YMnRuC2 (I-4m2) by r2SCAN -> on-site magnetic moment m_Y -0.10 μ_B, on-site magnetic moment m_Mn 2.40 μ_B, on-site magnetic moment m_Ru 0.07 μ_B, on-site magnetic moment m_C -0.07 μ_B
Au2 Mn1 Sn1 (P4/mmm) by r2SCAN -> on-site magnetic moment m_Au 0.04 μ_B, on-site magnetic moment m_Mn 4.26 μ_B, on-site magnetic moment m_Sn -0.04 μ_B
B2 Co5 Zr1 (Immm) by r2SCAN -> on-site magnetic moment m_Zr -0.12 μ_B, on-site magnetic moment m_B -0.08 μ_B
O8 Pu1 Rb1 V2 (C2/m) by r2SCAN+U -> on-site magnetic moment m_Pu 2.74 μ_B
NpCr2Si2C (P4/mmm) by r2SCAN -> on-site magnetic moment m_Np 3.34 μ_B, on-site magnetic moment m_Cr 1.57 μ_B, on-site magnetic moment m_Si -0.10 μ_B, on-site magnetic moment m_C -0.23 μ_B
Sc2CrZnC (P4/mmm) by r2SCAN -> on-site magnetic moment m_Sc -0.06 μ_B, on-site magnetic moment m_Cr 2.20 μ_B, on-site magnetic moment m_Zn -0.13 μ_B, on-site magnetic moment m_C -0.18 μ_B
Ir1 O8 Ru3 (Immm) by r2SCAN -> on-site magnetic moment m_Ir -0.18 μ_B
Mn1 O24 P6 Ti4 (R-3) by r2SCAN+U -> on-site magnetic moment m_Mn 4.37 μ_B
Li1 Mn1 O6 Pu1 (P-31c) by r2SCAN+U -> on-site magnetic moment m_Mn 2.55 μ_B, on-site magnetic moment m_Pu 1.40 μ_B, on-site magnetic moment m_O -0.09 μ_B
Br5 Co1 Cs1 Cu1 (P-1) by r2SCAN+U+rVV10 -> on-site magnetic moment m_Co 2.56 μ_B
CrV5(PO4)6 (P1) by r2SCAN+U -> on-site magnetic moment m_Cr 2.37 μ_B
K6NbP4 (P63mc) by r2SCAN+rVV10 -> on-site magnetic moment m_Nb -0.09 μ_B